TaRh2B4 in Immm, on the lattice of TaCo2B4 by HSE12 => average DOS within approximately ±0.2 eV of the Fermi level 0.133 states/eV per atom
La2TiN2Se2 in I4/mmm by r²SCAN => formation energy -2.1 eV/atom